According to rSCAN, TiTaWGa [F-43m, cubic] (at the lattice parameters of TiTaWAl) (remark: doubtful) has a mean Fermi velocity ⟨vF⟩ of 1.840 10⁵ m/s.
According to DFT-PBEsol, PdAg2 [P-3m1, trigonal] (remark: doubtful) has a mean Fermi velocity ⟨vF⟩ of 7.875 10⁵ m/s.
According to DFT (LDA), Pd3Ag [Pm-3m, cubic] ((001) biaxial strain, ε = -1.5%) (remark: doubtful) has a mean Fermi velocity ⟨vF⟩ of 3.031 10⁵ m/s.
At the DFT-r2SCAN level, HfGaAl2 [P4/mmm] (remark: doubtful) shows a mean Fermi velocity ⟨vF⟩ of 7.747 10⁵ m/s.
At the DFT-PBEsol level, MgGa2 [P6/mmm, hexagonal] (remark: doubtful) shows a mean Fermi velocity ⟨vF⟩ of 12.04 10⁵ m/s.
According to DFT-PBEsol, NiCu2Zn [P4/mmm, tetragonal] (remark: doubtful) has a mean Fermi velocity ⟨vF⟩ of 6.345 10⁵ m/s.
According to r²SCAN+D3(BJ)-ATM, Ag2In [R3m, rhombohedral] (remark: doubtful) has a mean Fermi velocity ⟨vF⟩ of 10.29 10⁵ m/s.
According to MN15-L, L12 VPt3 (+2% axial strain along [111] at fixed cross-section) (remark: doubtful) has a mean Fermi velocity ⟨vF⟩ of 2.922 10⁵ m/s.
According to DFT-PBEsol, HfZrMo2 [Fm-3m, cubic] (at the lattice parameters of HfTaMo2) has a mean Fermi velocity ⟨vF⟩ of 4.691 10⁵ m/s, a polarization-averaged intraband plasma energy of 8.831 eV and a directionally averaged resistivity–mean free path product of 3.813 10⁻¹⁶ Ω m².
At the DFT-HSE06 level, BaCuGe2 [R-3m, rhombohedral] (at the lattice parameters of BaPdGe2) shows a mean Fermi velocity ⟨vF⟩ of 6.217 10⁵ m/s.
According to rSCAN, HfAu [P4/nmm] (remark: doubtful) has a mean Fermi velocity ⟨vF⟩ of 4.910 10⁵ m/s.
According to LAK, AgIn2 [P4/mmm, tetragonal] (remark: doubtful) has a mean Fermi velocity ⟨vF⟩ of 10.47 10⁵ m/s.
At the TPSS level, MoGeO2 [C2/m, monoclinic] ((010) biaxial strain, ε = -1%) shows a mean Fermi velocity ⟨vF⟩ of 6.253 10⁵ m/s.
At the AM05 level, InAl2 [I4/mmm, tetragonal] (remark: doubtful) shows a mean Fermi velocity ⟨vF⟩ of 11.68 10⁵ m/s.
According to DFT-HSE06, L12 PtCu3 ((001) biaxial strain, ε = -1.2%) (remark: doubtful) has a mean Fermi velocity ⟨vF⟩ of 8.494 10⁵ m/s.
According to DFT-r2SCAN, Ni2AuGa [P4/mmm, tetragonal] has a mean Fermi velocity ⟨vF⟩ of 2.144 10⁵ m/s.
According to DFT-HSE06, Ba2ZnAu [P3m1, trigonal] (remark: doubtful) has a mean Fermi velocity ⟨vF⟩ of 2.875 10⁵ m/s.
According to PBEsol+D3(BJ), InAl3 [Cmmm, orthorhombic] (remark: doubtful) has a mean Fermi velocity ⟨vF⟩ of 11.93 10⁵ m/s.
According to LDA+SOC, Pd3In [Pm-3m, cubic] (remark: doubtful) has a mean Fermi velocity ⟨vF⟩ of 3.399 10⁵ m/s.
According to r²SCAN+SOC, Ba2IrCu [R3m, rhombohedral] (remark: doubtful) has a mean Fermi velocity ⟨vF⟩ of 2.459 10⁵ m/s.
At the DFT-HSE06 level, LaInZnSn [Pmmm] (remark: doubtful) shows a mean Fermi velocity ⟨vF⟩ of 6.617 10⁵ m/s.
According to WC, ZrAu2Ga [Fm-3m, cubic] (at the lattice parameters of ZrCu2Ga) (remark: doubtful) has a mean Fermi velocity ⟨vF⟩ of 7.594 10⁵ m/s.
At the optB88-vdW level, InAuSb2 [Cmmm, orthorhombic] (remark: doubtful) shows a mean Fermi velocity ⟨vF⟩ of 7.020 10⁵ m/s.
At the rMS-RPBEl level, PtSi2 [Fm-3m, cubic] (remark: doubtful) shows a mean Fermi velocity ⟨vF⟩ of 7.208 10⁵ m/s.